First-principles data

| Compound | System | Functional | Remark | Result |
|---|---|---|---|---|
| a shorted capacitor of polar (Pca21) Hf0.5Zr0.5O2 (111) between Rh(111) electrodes | 4 cation planes thick, ordered alloy, fcc Rh strained to fit the film, abrupt single-domain model, polarization counted from cubic fluorite, at the interface that the polarization points away from | r2SCAN+rVV10 | not checked against measurements | O(film)–Rh(electrode) contacts per unit interface area 11.0 per nm²; shortest contact distance between film O and electrode Rh atoms 1.97 angstrom; average O(film)–Rh(electrode) bond length 2.18 angstrom; Zr(film)–Rh(electrode) contacts per unit interface area 17.7 per nm²; shortest contact distance between film Zr and electrode Rh atoms 2.94 angstrom; average Zr(film)–Rh(electrode) bond length 3.45 angstrom |
| short-circuited Rh(001)/BaTiO3(001)/Rh(001) capacitor with a tetragonal P4mm film | 16 cation planes thick, ending in TiO2 below and BaO above, fcc Rh strained to fit the film, abrupt single-domain model, polarized toward the top interface, reached by spontaneous reversal from the opposite polarity, at the interface that the polarization points away from | r2SCAN+rVV10 | not checked against measurements | O(film)–Rh(electrode) contacts per unit interface area 12.7 per nm²; shortest contact distance between film O and electrode Rh atoms 2.04 angstrom; average O(film)–Rh(electrode) bond length 2.04 angstrom; Ti(film)–Rh(electrode) contacts per unit interface area 25.4 per nm²; shortest contact distance between film Ti and electrode Rh atoms 2.90 angstrom; average Ti(film)–Rh(electrode) bond length 2.90 angstrom |
| a shorted capacitor of tetragonal (P4mm) BaTiO3 (001) between Rh-ended RhAl(001) electrodes | 17 cation planes thick, ending in BaO, CsCl-type RhAl strained to fit the film, abrupt single-domain model, at the interface that the polarization points away from | r2SCAN+rVV10 | not checked against measurements; the electrode is strained by up to 5.7% | O(film)–Rh(electrode) contacts per unit interface area 6.4 per nm²; shortest contact distance between film O and electrode Rh atoms 2.13 angstrom; average O(film)–Rh(electrode) bond length 2.13 angstrom; Ba(film)–Rh(electrode) contacts per unit interface area 31.8 per nm²; shortest contact distance between film Ba and electrode Rh atoms 2.71 angstrom; average Ba(film)–Rh(electrode) bond length 3.53 angstrom |